Calculations on interstitial Ag (Ag<sub>i</sub>) in low quartz (silicon(IV) oxide) (charge +1, atom: Ag with 6 O at 2.23 to 2.61 Å, part of the defect) with r²SCAN ΔSCF (remark: such values missed their lab check, which had only other elements) yield an initial-state contribution to the Ag 3d core-level shift relative to substitutional Ag on the Si site in charge state -1 of -1.69 eV.